Computed values

When a (20-21)-oriented surface of ScHfN₂ (P6₃/mmc) is calculated with r²SCAN, the surface energy σ is 2.01 J m-2.
We ran r²SCAN on a (10-13)-oriented surface of Mg₃Au₂Zn (P-3m1) and found that its surface energy σ is 0.91 J m-2.
When the (100) surface of rock-salt VC (Fm-3m) is calculated with r²SCAN, the surface energy σ is 1.34 J m-2. Experimentally, VC (Fm-3m) has a mean surface energy of 1.35 J/m².
When a (10-1)-oriented surface of Sc₃CO₂ (C2/c) is calculated with r²SCAN, the surface energy σ is 1.35 J m-2.
When a (101)-oriented surface of BaPd₂Sb₂ (P4/nmm) is calculated with r²SCAN, the surface energy σ is 0.72 J m-2.
When the (01-15) surface of V3Mn3Si2 (R3m) is calculated with r²SCAN, the surface energy σ is 2.36 J m-2.
When a (100)-oriented surface of Ge₂Se₃ (P2₁/c) is calculated with r²SCAN+rVV10, the surface energy σ is 0.13 J m-2.
We ran r²SCAN on a (10-10)-oriented surface of SrGaAsO (P6₃mc) and found that its surface energy σ is 0.66 J m-2.
We ran r²SCAN on a (10-14)-oriented surface of BiInTe₂ (R-3m) and found that its surface energy σ is 0.23 J m-2.
When the (31-1) surface of Sr4SeS3 (C2/m) is calculated with r²SCAN+rVV10, the surface energy σ is 0.55 J m-2.
We ran r²SCAN on the (0001) surface of Ti10Si3As3 (P-62m) and found that its surface energy σ is 1.69 J m-2.
We ran r²SCAN on a (001)-oriented surface of MnPd₆Tl (I4mm) and found that its surface energy σ is 1.20 J m-2.
When the (10-14) surface of TiVC2 (R-3m) is calculated with r²SCAN, the surface energy σ is 1.52 J m-2.
When a (111)-oriented surface of MgAlBO₄ (Pnma) is calculated with r²SCAN, the surface energy σ is 1.72 J m-2.
We ran r²SCAN on the (11-23) surface of W5N6 (P63/mcm) and found that its surface energy σ is 2.74 J m-2.
We ran r²SCAN on a (101)-oriented surface of La₂C₂Se (C2/c) and found that its surface energy σ is 0.63 J m-2.
When the (001) surface of CaNi5Si2 (I4/mmm) (no spin) is calculated with r²SCAN, the surface energy σ is 1.19 J m-2.
When a (100)-oriented surface of Lu₂ZnSe₄ (Fd-3m) is calculated with r²SCAN (remark: may be polar), the surface energy σ is 0.68 J m-2.
When a (210)-oriented surface of CaBeO₂ (P2₁2₁2₁) is calculated with r²SCAN, the surface energy σ is 0.96 J m-2.
We ran r²SCAN on a (20-1)-oriented surface of Zr₂Ni₆Cu (C2/m) (nonmagnetic calculation) and found that its surface energy σ is 2.21 J m-2.
When a (001)-oriented surface of CaNi₂Sn (Pmma) (nonmagnetic calculation) is calculated with r²SCAN, the surface energy σ is 0.47 J m-2.
We ran r²SCAN on a (021)-oriented surface of Ba₃Ag₃Zn (Cmcm) and found that its surface energy σ is 0.43 J m-2.
When a (201)-oriented surface of Sc₂V₃O₈ (C2/m) is calculated with r²SCAN, the surface energy σ is 1.06 J m-2.
We ran r²SCAN on a (10-2)-oriented surface of BaBS₃ (P2₁/c) and found that its surface energy σ is 0.27 J m-2.